First-principles data

hexagonal La$_{2}$PtBiSb (lanthanum platinum bismuth antimonide) in P-6m2 by HSE06 with spin-orbit coupling -> separation of the Weyl points nearest the Fermi level by HSE06 0.00 Å⁻¹, log10 of the conduction electrons per cm³ at 300 K by HSE06 18.7